{"compound": "La on Hf's site in a stack of monoclinic HfO2(001) between Ti3AlC(001) electrodes", "system": "2.8 Å from the electrode's outer plane at interface 1, at a site bonded to 6 O, 7.5×10¹³ per cm²", "method": "GGA-PBEsol", "remark": "one site in one model; not checked against measurements", "defect formation energy with E_F fixed at the electrode's Fermi level and bulk dhcp La and hcp Hf as reservoirs [eV]": -0.88}
{"compound": "an O vacancy in a stack of orthorhombic Hf0.5Zr0.5O2 between TiN(111) electrodes with 5.6 more O per nm²", "system": "6.3 Å from the electrode's outer plane at interface 1, in the orthorhombic Hf0.5Zr0.5O2, at a site bonded to 2 Hf + 2 Zr, 6.3×10¹³ per cm²", "method": "HSE06 hybrid DFT", "remark": "one site in one model; includes a false magnetism of the electrode; far spins add noise; not checked against measurements", "E_form (E_F = electrode Fermi level, μ referenced to molecular O2) [eV]": 6.02, "O scavenging energy with the electrode interior taking up this site's O interstitially (negative = energy gain) [eV]": 7.10, "energy change on transferring O from this site to a pre-existing N vacancy in the gate metal (negative if favorable) [eV]": 1.57, "O transfer energy from this site to the nearer interface (negative = favourable) [eV]": 1.63}
{"compound": "Al-substituted N site in an a-SiO2 stack with TiN(001) electrodes on both sides and 1.7 more O per square nanometre", "system": "2.0 Å from the outer electrode plane, interface 1, nearest neighbours 5 Ti, 8.6×10¹³ per cm²", "method": "GGA-PBEsol", "remark": "one site in one model; the defect moves or rebonds away from this site; not checked against measurements", "formation energy at the electrode's Fermi level (against fcc Al and N2 molecules) [eV]": 2.25}
{"compound": "interstitial O in a stack of amorphous ZrO2 between Pt(111) electrodes", "system": "3.7 Å inside the electrode from interface 1, 9.9×10¹³ per cm²", "method": "LAK", "remark": "one site in one model; run without spin; not checked against measurements", "E_form (E_F = electrode Fermi level, μ referenced to molecular O2) [eV]": 0.89}
{"compound": "O interstitial in a metal–insulator–metal stack of amorphous Al2O3 with Mo(110) electrodes", "system": "8.8 Å from the electrode's outer plane at interface 1, in the amorphous Al2O3, 8.9×10¹³ per cm²", "method": "HSE06 hybrid DFT", "remark": "one site in one model; includes another atom's leaving its site; includes a wider rearrangement of the stack; a lone defect's would differ; only one void was searched; not checked against measurements", "E_form (E_F = electrode Fermi level, μ referenced to molecular O2) [eV]": -3.86}
{"compound": "vacant O site in a stack of (010)-oriented monoclinic ZrO2 between TiN(001) contacts with 5.5×10¹⁴ more O atoms per cm²", "system": "site in the monoclinic-phase ZrO2 film with 4 Zr bonds, 7.1 Å from the electrode's outermost plane at interface 2, 9.2×10¹³ cm⁻²", "method": "r2SCAN meta-GGA", "remark": "one site in one model; not checked against measurements", "E_form (E_F = electrode Fermi level, μ referenced to molecular O2) [eV]": 6.34, "electrode scavenging energy for this O, substituting an interior N that is pushed to or towards the interface, negative if favorable [eV]": 5.48, "energy change on transferring O from this site to a pre-existing N vacancy in the gate metal (negative if favorable) [eV]": 1.49, "O transfer energy from this site to the nearer interface (negative = favourable) [eV]": 4.48}
{"compound": "oxygen interstitial in a TiN(001)/amorphous Ta2O5/TiN(001) sandwich with 5.2 additional oxygen atoms per nm²", "system": "distance to the outermost electrode plane 1.8 Å, interface 1, sheet density 8.6×10¹³ cm⁻²", "method": "r2SCAN meta-GGA", "remark": "one site in one model; includes a wider rearrangement of the stack; not checked against measurements", "E_form (E_F = electrode Fermi level, μ referenced to molecular O2) [eV]": -1.50}
{"compound": "interstitial H in a heterostructure of monoclinic HfO2(010) between TiN(001) electrodes carrying 3.7 extra O per square nanometre", "system": "distance to the outermost electrode plane 2.2 Å, interface 1, sheet density 9.4×10¹³ cm⁻²", "method": "GGA-PBEsol", "remark": "one site in one model; its own relaxation would lower it; not checked against measurements", "E_form (E_F = electrode Fermi level, μ referenced to molecular H2) [eV]": -0.28}
{"compound": "Nb_Hf in a-HfO2 between ruthenium electrodes with (0001) surfaces", "system": "2.5 Å from the terminating plane of the electrode at interface 1, local bonding 5 O + 3 Ru, density per area 10.5×10¹³ cm⁻²", "method": "GGA-PBEsol", "remark": "one site in one model; not checked against measurements", "formation energy at the electrode's Fermi level (against bcc Nb and hcp Hf) [eV]": 2.30}
{"compound": "C-substituted O site in an a-SiO2 stack with Ru(0001) electrodes on both sides and 1.1 more O per square nanometre", "system": "1.1 Å from the terminating plane of the electrode at interface 1, local bonding 1 Ru + 1 Si, density per area 10.5×10¹³ cm⁻²", "method": "HSE06 hybrid DFT", "remark": "one site in one model; the defect moves or rebonds away from this site; run without spin; not checked against measurements", "ΔE_f at the electrode Fermi energy (reference states: graphite, O2 molecule) [eV]": 3.18}
{"compound": "F substituting for O in an orthorhombic Hf0.5Zr0.5O2 capacitor with W(001) electrodes", "system": "7.5×10¹³ defects/cm² in orthorhombic Hf0.5Zr0.5O2, on sites bonded to 1 Hf and 2 Zr, 9.0 Å from the electrode's outermost atomic layer at interface 2", "method": "r2SCAN meta-GGA", "remark": "one site in one model; not checked against measurements", "E_f(E_F,electrode) relative to molecular F2 and molecular O2 [eV]": 0.26}
{"compound": "O vacancy in a stack of monoclinic HfO2(010) sandwiched between Mo(110) electrodes", "system": "site in the monoclinic-phase HfO2 film with 3 Hf bonds, 7.1 Å from the electrode's outermost plane at interface 2, 9.4×10¹³ cm⁻²", "method": "r2SCAN meta-GGA", "remark": "one site in one model; not checked against measurements", "E_form (E_F = electrode Fermi level, μ referenced to molecular O2) [eV]": 6.81, "O scavenging energy with the electrode interior taking up this site's O interstitially (negative = energy gain) [eV]": 6.04, "O transfer energy from this site to the nearer interface (negative = favourable) [eV]": 1.89}
{"compound": "Al on Pt's site in a stack of amorphous HfO2 between Pt(111) electrodes", "system": "interface 1, electrode-side interfacial plane, coordination 1 O + 9 Pt, 9.9×10^13 cm^-2", "method": "r2SCAN meta-GGA", "remark": "one site in one model; not checked against measurements", "formation energy at the electrode's Fermi level (against fcc Al and fcc Pt) [eV]": -2.90}
{"compound": "interstitial H in a stack of amorphous HfO2 and amorphous SiO2 between TiN(001) electrodes with 1.7 more O per nm²", "system": "2.3 Å from the electrode's outer plane at interface 2 (with the amorphous SiO2), 8.6×10¹³ per cm²", "method": "GGA-PBEsol", "remark": "one site in one model; its own relaxation would lower it; not checked against measurements", "E_form (E_F = electrode Fermi level, μ referenced to molecular H2) [eV]": -0.26}
{"compound": "N on O's site in a stack of amorphous SiO2 between Pt(111) electrodes", "system": "1.3 Å from the electrode's outer plane at interface 1, at a site bonded to 2 Pt + 1 Si, 9.9×10¹³ per cm²", "method": "r2SCAN meta-GGA", "remark": "one site in one model; not checked against measurements", "E_f(E_F,electrode) relative to molecular N2 and molecular O2 [eV]": 1.89}
{"compound": "interstitial H in a stack of monoclinic HfO2(010) between W(110) electrodes", "system": "2.0 Å from the electrode's outer plane at interface 1, 9.4×10¹³ per cm²", "method": "r2SCAN meta-GGA", "remark": "one site in one model; not checked against measurements", "E_form (E_F = electrode Fermi level, μ referenced to molecular H2) [eV]": -0.88}
{"compound": "Al-substituted Ta site in an a-Al2O3 stack with TaN(001) electrodes on both sides and 4.8 more O per square nanometre", "system": "interface 1, electrode-side interfacial plane, coordination 5 N + 1 O, 8.0×10^13 cm^-2", "method": "r2SCAN meta-GGA", "remark": "one site in one model; not checked against measurements", "formation energy at the electrode's Fermi level (against fcc Al and bcc Ta) [eV]": -0.52}
{"compound": "interstitial H in a stack of amorphous HfO2 between TaN(001) electrodes", "system": "2.1 Å from the electrode's outer plane at interface 1, 8.0×10¹³ per cm²", "method": "HSE06 hybrid DFT", "remark": "one site in one model; not checked against measurements", "E_form (E_F = electrode Fermi level, μ referenced to molecular H2) [eV]": -0.53}
{"compound": "interstitial O in a stack of a-Al2O3 between W(110) electrodes, O-enriched by 6.2 per nm²", "system": "distance to the outermost electrode plane 1.4 Å, interface 1, sheet density 8.8×10¹³ cm⁻²", "method": "r2SCAN meta-GGA", "remark": "one site in one model; not checked against measurements", "E_form (E_F = electrode Fermi level, μ referenced to molecular O2) [eV]": -4.41}
{"compound": "O vacancy in a stack of amorphous SiO2 sandwiched between Mo(110) electrodes, with an excess of 1.8 O per nm²", "system": "interface 1, a-SiO2 side, 8.1 Å from the electrode's surface plane, site bonded to 2 Si, 8.9×10¹³ /cm²", "method": "LAK", "remark": "one site in one model; not checked against measurements", "E_form (E_F = electrode Fermi level, μ referenced to molecular O2) [eV]": 5.33, "O scavenging energy with the electrode interior taking up this site's O interstitially (negative = energy gain) [eV]": 4.31, "O transfer energy from this site to the nearer interface (negative = favourable) [eV]": 1.27}
{"compound": "N in place of O in the a-Al2O3 stack between TiN(001) electrodes, with an added 5.2 O/nm²", "system": "1.9 Å from the terminating plane of the electrode at interface 1, local bonding 2 Al + 1 Ti, density per area 8.6×10¹³ cm⁻²", "method": "GGA-PBEsol", "remark": "one site in one model; not checked against measurements", "E_f(E_F,electrode) relative to molecular N2 and molecular O2 [eV]": 3.74}
{"compound": "F interstitial in a metal–insulator–metal stack of amorphous Al2O3 with Ru(0001) electrodes", "system": "distance to the outermost electrode plane 2.2 Å, interface 1, sheet density 10.5×10¹³ cm⁻²", "method": "GGA-PBEsol", "remark": "one site in one model; not checked against measurements", "E_form (E_F = electrode Fermi level, μ referenced to molecular F2) [eV]": -3.39}